Calculated properties

Nb3Co3GeSi2 (space group P-6, No. 174) / DFT (PBEsol) / calculated density: 8.066 g/cm³ / nearest-neighbor distance averaged over all atoms: 2.435 Å / a-axis lattice constant: 6.165 Å / lattice constant c: 3.655 Å / mean distance d_avg of the 15 nearest atoms from the Nb site: 2.862 Å
Pb2SbTaS6 (space group C2/m, No. 12) / DFT (PBE) / calculated density: 6.113 g/cm³ / nearest-neighbor distance averaged over all atoms: 2.572 Å / a-axis lattice constant: 12.00 Å / lattice constant b: 7.036 Å / lattice constant c: 7.153 Å / conventional unit cell angle β: 125.1 deg
Sc2Ge2S5 (space group P-3m1, No. 164) / rev-vdW-DF2 / calculated density: 3.529 g/cm³ / nearest-neighbor distance averaged over all atoms: 2.598 Å / a-axis lattice constant: 3.762 Å / lattice constant c: 15.18 Å / mean first-shell distance at the S site: 2.655 Å
CuAu-ordered Ga0.5Al0.5As (space group P-4m2, No. 115) / DFT (PBEsol) / calculated density: 4.450 g/cm³ / nearest-neighbor distance averaged over all atoms: 2.461 Å
GaHg (space group P2_13, No. 198), uniaxially strained by +2% along [001] / DFT (PBE) / calculated density: 9.669 g/cm³ / nearest-neighbor distance averaged over all atoms: 2.917 Å / minimum first-shell coordination distance d_min of Ga: 2.917 Å / maximum distance from Ga to its first-shell neighbors: 3.710 Å / mean ε_trans: -1.055 %
Li2LaAl (space group Fm-3m) / DFT (PBE) / calculated density: 3.506 g/cm³ / nearest-neighbor distance averaged over all atoms: 3.024 Å / a-axis lattice constant: 6.983 Å / mean distance d_avg of the 8 nearest atoms from the Al site: 3.024 Å
ScBPAs (space group R3m, No. 160) / DFT (PBEsol) / calculated density: 3.623 g/cm³ / nearest-neighbor distance averaged over all atoms: 2.142 Å / a-axis lattice constant: 3.560 Å / lattice constant c: 20.25 Å / mean distance d_avg of the 4 nearest atoms from the Sc site: 2.530 Å
Pb5C3Ge2 (space group P3m1, No. 156) / DFT (PBEsol) / calculated density: 8.954 g/cm³ / nearest-neighbor distance averaged over all atoms: 2.448 Å / a-axis lattice constant: 3.685 Å / lattice constant c: 19.19 Å / mean first-shell distance at the Pb site: 2.458 Å
In3P2As (space group P3m1, No. 156) / DFT (PBEsol) / calculated density: 5.062 g/cm³ / nearest-neighbor distance averaged over all atoms: 2.560 Å / a-axis lattice constant: 4.206 Å / lattice constant c: 10.31 Å / mean distance d_avg of the 4 nearest atoms from the In site: 2.576 Å
Zr3Si3N8 (space group Imm2) / DFT (PBE) / calculated density: 4.676 g/cm³ / nearest-neighbor distance averaged over all atoms: 1.810 Å / a-axis lattice constant: 6.379 Å / lattice constant b: 6.953 Å / lattice constant c: 7.526 Å / mean first-shell distance at the Zr site: 2.215 Å
galena (PbS) (space group Fm-3m), -1% biaxial strain in the (001) plane / DFT (PBE) / calculated density: 7.455 g/cm³ / nearest-neighbor distance averaged over all atoms: 2.974 Å / minimum first-shell coordination distance d_min of S: 2.974 Å / maximum distance from S to its first-shell neighbors: 3.012 Å / (001) out-of-plane strain: 0.267 %; vs measured: unstrained PbS (cubic, Fm-3m): density 7.5 g/cm³
SnGe (space group F-43m) / r2SCAN meta-GGA / calculated density: 5.526 g/cm³ / nearest-neighbor distance averaged over all atoms: 2.653 Å / a-axis lattice constant: 6.127 Å / mean distance d_avg of the 4 nearest atoms from the Sn site: 2.653 Å
NaCl-type SnP / DFT (PBE) / calculated density: 5.703 g/cm³ / nearest-neighbor distance averaged over all atoms: 2.793 Å / a-axis lattice constant: 5.586 Å / mean distance d_avg of the 6 nearest atoms from the P site: 2.793 Å; vs measured: density 5.86 g/cm³ (NaCl type, high-pressure phase quenched to ambient, powder X-ray diffraction), a = 5.536 Å (NaCl type)
ordered Mg0.5Cd0.5Sn2O3 (space group P3m1, No. 156) / DFT (PBE) / calculated density: 5.218 g/cm³ / nearest-neighbor distance averaged over all atoms: 2.184 Å / a-axis lattice constant: 3.462 Å / lattice constant c: 21.70 Å / mean distance d_avg of the 4 nearest atoms from the Sn site: 2.430 Å
CdZnGeO4 (space group Pmma, No. 51) / DFT (PBE) / calculated density: 6.130 g/cm³ / nearest-neighbor distance averaged over all atoms: 1.975 Å / a-axis lattice constant: 6.125 Å / lattice constant b: 3.145 Å / lattice constant c: 8.842 Å / mean distance d_avg of the 6 nearest atoms from the Ge site: 1.991 Å
GeSe (space group P63mc) / rev-vdW-DF2 / calculated density: 4.409 g/cm³ / nearest-neighbor distance averaged over all atoms: 2.613 Å / a-axis lattice constant: 4.754 Å / lattice constant c: 5.836 Å / smallest separation between any germanium atom and another atom: 2.613 Å; vs measured: GeSe (orthorhombic, Pnma): density 5.6 g/cm³ (298 K)
SrCaCu2S4 (space group P4/mmm) / DFT (PBE) / calculated density: 3.737 g/cm³ / nearest-neighbor distance averaged over all atoms: 2.509 Å / a-axis lattice constant: 4.658 Å / lattice constant c: 7.845 Å / mean distance d_avg of the 2 nearest atoms from the S site: 2.330 Å
CoPd (space group P-3m1, No. 164) / DFT (PBE) / calculated density: 10.31 g/cm³ / nearest-neighbor distance averaged over all atoms: 2.558 Å / a-axis lattice constant: 2.675 Å / lattice constant c: 12.89 Å / mean distance d_avg of the 12 nearest atoms from the Co site: 2.600 Å
Cs3LuBr6 (space group Fm-3m) / r2SCAN meta-GGA / calculated density: 3.835 g/cm³ / nearest-neighbor distance averaged over all atoms: 3.117 Å / a-axis lattice constant: 12.22 Å / mean distance d_avg of the 6 nearest atoms from the Lu site: 2.733 Å
PbGe (space group F-43m, No. 216) / DFT (PBEsol) / calculated density: 7.359 g/cm³ / nearest-neighbor distance averaged over all atoms: 2.737 Å / a-axis lattice constant: 6.321 Å / mean distance d_avg of the 4 nearest atoms from the Pb site: 2.737 Å
NaBS2 (space group R3m) / DFT (PBE) / calculated density: 2.248 g/cm³ / nearest-neighbor distance averaged over all atoms: 2.059 Å / a-axis lattice constant: 3.450 Å / lattice constant c: 21.05 Å / mean distance d_avg of the 4 nearest atoms from the Na site: 2.636 Å
Pt3RuSiGe3 (space group Pm) / DFT (PBEsol) / calculated density: 12.53 g/cm³ / nearest-neighbor distance averaged over all atoms: 2.449 Å / a-axis lattice constant: 5.530 Å / lattice constant b: 3.625 Å / lattice constant c: 6.165 Å / conventional unit cell angle β: 90.26 deg
SrIn2Al2 (space group Imm2) / DFT (PBEsol) / calculated density: 4.958 g/cm³ / nearest-neighbor distance averaged over all atoms: 2.859 Å / a-axis lattice constant: 4.636 Å / lattice constant b: 4.647 Å / lattice constant c: 11.54 Å / mean distance d_avg of the 16 nearest atoms from the Sr site: 3.622 Å
InGaAsP (space group Pmm2) / DFT (PBE) / calculated density: 4.826 g/cm³ / nearest-neighbor distance averaged over all atoms: 2.485 Å / a-axis lattice constant: 4.108 Å / lattice constant b: 4.136 Å / lattice constant c: 5.881 Å / mean distance d_avg of the 4 nearest atoms from the P site: 2.503 Å
TiSiC2 (space group P3m1, No. 156) / DFT (PBEsol) / calculated density: 3.583 g/cm³ / nearest-neighbor distance averaged over all atoms: 1.930 Å / a-axis lattice constant: 3.191 Å / lattice constant c: 10.51 Å / mean distance d_avg of the 4 nearest atoms from the Ti site: 2.002 Å
SbGaAs2 (space group R3m) / DFT (PBE) / calculated density: 4.711 g/cm³ / nearest-neighbor distance averaged over all atoms: 2.569 Å / a-axis lattice constant: 4.018 Å / lattice constant c: 25.81 Å / mean distance d_avg of the 4 nearest atoms from the Sb site: 2.988 Å
B1 LaTe, (110) in-plane biaxial strain of -0.75% / r2SCAN meta-GGA / calculated density: 6.522 g/cm³ / nearest-neighbor distance averaged over all atoms: 3.221 Å / minimum first-shell coordination distance d_min of Te: 3.221 Å / maximum distance from Te to its first-shell neighbors: 3.245 Å / (110) out-of-plane strain: 0.737 %; vs measured: unstrained LaTe (cubic, Fm-3m): density 6.68 g/cm³ (theoretical density)
GeHf3C3Sn (space group R3m, No. 160) / DFT (PBEsol) / calculated density: 9.002 g/cm³ / nearest-neighbor distance averaged over all atoms: 2.190 Å / a-axis lattice constant: 3.470 Å / lattice constant c: 40.48 Å / mean first-shell distance at the Hf site: 2.128 Å
ordered Cd0.2Mg0.8S0.8Te0.2 (space group R3m, No. 160) / DFT (PBE) / calculated density: 3.012 g/cm³ / nearest-neighbor distance averaged over all atoms: 2.507 Å / a-axis lattice constant: 4.170 Å / lattice constant c: 51.13 Å / mean distance d_avg of the 4 nearest atoms from the Mg site: 2.558 Å
FeNi2O4 (space group Fd-3m, No. 227), (001) in-plane biaxial strain of -0.75% / DFT (PBEsol) (remark: doubtful) / calculated density: 6.198 g/cm³ / nearest-neighbor distance averaged over all atoms: 1.832 Å / minimum first-shell coordination distance d_min of Ni: 1.961 Å / maximum distance from Ni to its first-shell neighbors: 1.975 Å / (001) out-of-plane strain: 1.228 %
SnSrZr2O6 (space group Amm2, No. 38) / DFT (PBEsol) / calculated density: 5.625 g/cm³ / nearest-neighbor distance averaged over all atoms: 2.098 Å / a-axis lattice constant: 8.214 Å / lattice constant b: 5.839 Å / lattice constant c: 5.967 Å / mean distance d_avg of the 12 nearest atoms from the Sn site: 2.954 Å
GeSc2Se2Te2 (space group C2, No. 5), C2 site ordering / DFT (PBEsol) / calculated density: 5.353 g/cm³ / nearest-neighbor distance averaged over all atoms: 2.666 Å / a-axis lattice constant: 7.904 Å / lattice constant b: 11.20 Å / lattice constant c: 8.073 Å / conventional unit cell angle β: 91.42 deg